formula, space group, system, theory, remark, result
gas-phase dissociative ionization e⁻ + SbCl3(SMe2) → SbCl3 + Me2S⁺ + 2 e⁻, -, -, r2SCAN-D4//ωB97X-D3(BJ), not checked against measurements, thermochemical threshold at 0 K 8.82 eV
"SiH2Cl2 on IrSi(011) (axes b < a < c), Si termination, precovered with 7.6 Si per nm²", -, slab cell with a surface area of 1.57 nm², rev-vdW-DF2, -, Cl–Si bond length in the adsorbate 2.06 Å; longest intra-adsorbate Si-H bond length 1.49 Å
the aqueous equilibrium [Rh(NH3)3(H2O)3]³⁺ + NH3 ⇌ [Rh(NH3)4(H2O)2]³⁺ + H2O, -, -, ωB97M-V/SMD//B3LYP-D4 with no outer waters, this method missed its lab check; the method's mean absolute error on like measurements is 9.3 log units, log stability constant (log₁₀ K) at 25 °C 11.0; standard Gibbs free energy change for the reaction at 25 °C -62.8 kJ mol⁻¹
monoclinic arsenic telluride, -, "Nb incorporated on the As sublattice (Nb(As)), at the 4i position with 6 Te nearest neighbours at 2.87 Å on average", r2SCAN+rVV10, the spin is unsure, "number of unpaired electrons in the +2 charge state 0.0; number of unpaired electrons in the +1 charge state 1; number of unpaired electrons in the -2 charge state 0.0; Nb site-projected magnetic moment inside the PAW augmentation sphere, defect charge +1 0.74 Bohr magnetons"
"hydroxylated monoclinic HfO2(-111) surface with terminal and bridging OH densities of 2.3 and 2.3 nm⁻², respectively", -, "reaction O-H* + O-AlMe(OiPr)* → (O)2Al(OiPr)* + CH4 (later ligand exchange; following O-H* + AlMe2(OiPr) → O-AlMe(OiPr)* + CH4; the grafted Al is bonded to one O and one OH of the surface), in-plane supercell area 1.31 nm²", r2SCAN+rVV10, not checked against measurements, "energy change of reaction, final state = separated products 0.88 eV; E_rxn, adsorbed final state, no desorption 0.67 eV; desorption energy of the gaseous product 0.21 eV"
amorphous Ga-Zn oxide (Ga:Zn = 1:2), -, "Zn atom (neighbours O at 1.90, 1.90, 1.98 and 2.28 Å; nearest metal Ga at 2.92 Å; 2.72 Å from the defect) at interstitial H (charge +1; as a hydroxyl; nearest metals Ga at 2.4 Å, Zn at 2.5 Å, Zn at 2.5 Å, Zn at 2.7 Å and Zn at 2.7 Å)", HSE06 on r2SCAN geometries, such values missed their lab check; a learned potential made the glass; includes a lasting rearrangement of the glass, C_Q(⁶⁷Zn) 39.8 MHz; EFG asymmetry parameter η 0.53
C on O's site with added H near the interface of amorphous Al2O3 on β-Ga2O3(-201), -, 0.8 Å on the β-Ga2O3 side of interface 1, HSE06 hybrid DFT, one site in one model; the passivant doesn't stay bonded at the defect, "net magnetic moment (spin only) in charge state +4 1 Bohr magnetons; largest local magnetic moment by Hirshfeld analysis, on C, charge state +4 0.35 Bohr magnetons"
sapphire (alumina), -, "Ga incorporated on the Al sublattice next to an interstitial Cu atom (Ga(Al)–Cu(i)), charge +2, spin 1/2, about C1 symmetry, nucleus: O with 1 Cu at 1.90 Å, 3 Al at 1.90 to 2.09 Å and 1 Ga at 2.17 Å, 1.9 Å from the atom with the most spin", PBEsol on HSE06 geometries, -, a_iso(¹⁷O) -32.7 MHz; A_dip(¹⁷O) (A∥ = A_iso + 2A_dip) -21.2 MHz; eQV_zz/h at the ¹⁷O nucleus 2.83 MHz; Voronoi spin population of the atom 0.122 electrons
second intermediate in the aqueous cleavage of the Si-N bond of Si(NH2)3-NH2 (a cluster model of silicon nitride) by HF2⁻ with NH4⁺, -, "3 further explicit waters, etchant at 1 mol/L, its parts already together, associative path; at this point: adduct", ωB97M-V/SMD//B3LYP-D4, -, Wiberg bond order (WBO) of the silicon–nitrogen bond to the leaving group 0.79; IAO atomic charge on the departing N atom -1.01 e
zircon-type hafnium silicate, -, "Co incorporated on the Hf sublattice (Co(Hf)), charge -1, spin 2, about C2v symmetry, nucleus: Co with 6 O at 2.03 to 2.12 Å, part of the defect and with the most spin", DD-PBE0 on HSE06 geometries, not checked against measurements, ⁵⁹Co nuclear quadrupole coupling constant 219 MHz
IrAl, No. 221, "Cu diffusion via vacancies, Al-site substitutional–vacancy pair, vacancy also on the Al site", optB86b-vdW on r2SCAN geometries, not checked against measurements; may not be converged with the cell's size, solute–vacancy binding energy (positive = attractive) -0.24 eV
interstitial H atom close to the interface of a-Al2O3 with bixbyite-type In2O3(001), -, "0.6 Å into the amorphous Al2O3 from interface 2, bonded to 1 O at charge +1, bonded to 2 Al at charge -1, Fermi level at the VBM of bixbyite In2O3, against H2 molecules", r2SCAN meta-GGA, one site in one model; its depth differs with its charge; not checked against measurements, formation energy (q = -1) 3.82 eV